Simulation summary

[PBEsol on HSE06 geometries] 4H-silicon carbide, titanium substituting for silicon neighboring a hydrogen interstitial (Ti_Si–Hᵢ), 4H polytype, charge 0, spin 1/2, on the quasi-cubic site of Si, about Cs symmetry, nucleus: C with 3 Si at 1.84 Å and 1 Ti at 2.09 Å, 2.09 Å from the atom with the most spin (remark: this charge is never the stable one): isotropic ¹³C hyperfine coupling constant = -7.61 MHz, anisotropic ¹³C HFC A_aniso (A∥ = A_iso + 2A_aniso) = 2.83 MHz, spin density integrated over the atom's Voronoi cell = 0.029 electrons
[PBEsol on HSE06 geometries] C (carbon) (Fd3̄m), technetium substitutional (Tc_C), charge 0, spin 1/2, about D2d symmetry, nucleus: C with 4 C at 1.53 to 1.55 Å, 4.38 Å from the atom with the most spin, mean of 4 alike: isotropic ¹³C hyperfine coupling constant = 1.35 MHz, anisotropic ¹³C HFC A_aniso (A∥ = A_iso + 2A_aniso) = 0.23 MHz, spin density integrated over the atom's Voronoi cell = 0.000 electrons